Within HSE06//r2SCAN+rVV10, an initially clean α-Al2O3(1-102) slab in which 6.6 oxygen atoms per nm² have each been exchanged for 2 Cl (1.22 nm^2 surface supercell) (remark: a rebuilt layer, which a real surface needn't reach) is found to have a highest occupied level of the slab's upper half (relative to vacuum) of -8.88 eV and a lowest unoccupied level of the slab's upper half (relative to vacuum) of -2.72 eV. Within HSE06//r2SCAN+rVV10, initially bare m-HfO2(-111) after adsorption of 1.5 HBr/nm² (1.31 nm^2 surface supercell) is found to have a highest occupied level of the slab's upper half (relative to vacuum) of -7.52 eV and a lowest unoccupied level of the slab's upper half (relative to vacuum) of -2.19 eV. Within r2SCAN+rVV10, Cl-covered buckled-dimer Si0.5Ge0.5(100)-p(2×2) (3.3 Cl per nm², starting from the bare surface) (1.23 nm^2 surface supercell) (remark: one random arrangement of the alloy; this method missed its lab check on level shifts) is found to have a highest occupied level of the slab's upper half (relative to vacuum) of -5.83 eV and a lowest unoccupied level of the slab's upper half (relative to vacuum) of -5.28 eV. fluorinated anatase TiO2(001) with 4.7 terminal F per nm², after replacement of 4.7 O per nm² by 2 F each (1.28 nm^2 surface supercell) was studied in HSE06//r2SCAN+rVV10 (remark: a rebuilt layer, which a real surface needn't reach), where its highest occupied level of the slab's upper half (relative to vacuum) equals -10.28 eV and its lowest unoccupied level of the slab's upper half (relative to vacuum) equals -6.39 eV. Si(111):OH (1 ML OH on the top Si atoms) after substitution of 7.8 OH nm⁻² by F (1.15 nm^2 surface supercell) was studied in HSE06//r2SCAN+rVV10 (remark: r2SCAN+rVV10 missed its lab check on level shifts), where its highest occupied level of the slab's upper half (relative to vacuum) equals -7.07 eV and its lowest unoccupied level of the slab's upper half (relative to vacuum) equals -5.47 eV. hydroxylated, reconstructed tetragonal SrTiO3(001) with a SrO termination, twofold Sr-bridging OH and lattice OH, after adsorbing 6.6 HCl per nm² (1.21 nm^2 surface supercell) was studied in HSE06//r2SCAN+rVV10 (remark: a rebuilt layer, which a real surface needn't reach), where its highest occupied level of the slab's upper half (relative to vacuum) equals -7.46 eV and its lowest unoccupied level of the slab's upper half (relative to vacuum) equals -3.84 eV. the hexagonal La2O3(0001) surface, bare to begin with, after 0.8 O per nm² were each replaced by 2 Br (1.20 nm^2 surface supercell) was studied in r2SCAN+rVV10, where its highest occupied level of the slab's upper half (relative to vacuum) equals -6.44 eV and its lowest unoccupied level of the slab's upper half (relative to vacuum) equals -2.25 eV. Within r2SCAN+rVV10, the initially bare β-Si3N4(10-10) surface at an adsorbed H coverage of 13.6 nm⁻² (1.32 nm^2 surface supercell) (remark: a rebuilt layer, which a real surface needn't reach) is found to have a highest occupied level of the slab's upper half (relative to vacuum) of -5.25 eV and a lowest unoccupied level of the slab's upper half (relative to vacuum) of -0.51 eV. Within r2SCAN+rVV10, fluorinated bixbyite Y2O3(111), with 3.1 bridging F per nm², after adsorbing 1.0 HF per nm² (1.94 nm² cell) is found to have a highest occupied level of the slab's upper half (relative to vacuum) of -5.89 eV and a lowest unoccupied level of the slab's upper half (relative to vacuum) of -1.54 eV. GaN(10-10), with one NH2 on each top Ga and one H on each top N, after replacing 2.0 NH2 per nm² by Cl (0.99 nm² cell) was studied in r2SCAN+rVV10, where its highest occupied level of the slab's upper half (relative to vacuum) equals -6.07 eV and its lowest unoccupied level of the slab's upper half (relative to vacuum) equals -3.29 eV. Within r2SCAN+rVV10, F-covered GaAs(110) at a coverage of 8.9 F atoms/nm², starting from the clean surface (1.35 nm^2 surface supercell) (remark: a rebuilt layer, which a real surface needn't reach; this method missed its lab check on level shifts) is found to have a highest occupied level of the slab's upper half (relative to vacuum) of -6.52 eV and a lowest unoccupied level of the slab's upper half (relative to vacuum) of -5.20 eV. initially bare 4H-SiC(11-20) after adsorption of 7.5 H per nm² (1.07 nm^2 surface supercell) was studied in HSE06//r2SCAN+rVV10 (remark: r2SCAN+rVV10 missed its lab check on level shifts), where its highest occupied level of the slab's upper half (relative to vacuum) equals -5.53 eV and its lowest unoccupied level of the slab's upper half (relative to vacuum) equals -3.31 eV. diamond(100)-(2×1), with one H on each dimer atom, after replacing 15.8 H per nm² by Br (1.01 nm^2 surface supercell) was studied in HSE06//r2SCAN+rVV10 (remark: a rebuilt layer, which a real surface needn't reach; r2SCAN+rVV10 missed its lab check on level shifts), where its highest occupied level of the slab's upper half (relative to vacuum) equals -5.90 eV and its lowest unoccupied level of the slab's upper half (relative to vacuum) equals -3.69 eV. Within r2SCAN+rVV10, Ge(100)-(2×1), with one OH and one H on each dimer, and every OH on the same side of the row, after replacing 0.8 OH per nm² by F (1.28 nm² cell) (remark: this method missed its lab check on level shifts) is found to have a highest occupied level of the slab's upper half (relative to vacuum) of -5.31 eV and a lowest unoccupied level of the slab's upper half (relative to vacuum) of -3.94 eV. Within r2SCAN+rVV10, initially clean m-WO3(001) after O → 2 Cl exchange at 5.5 O sites per nm² (1.08 nm^2 surface supercell) (remark: a rebuilt layer, which a real surface needn't reach) is found to have a highest occupied level of the slab's upper half (relative to vacuum) of -7.70 eV and a lowest unoccupied level of the slab's upper half (relative to vacuum) of -6.44 eV.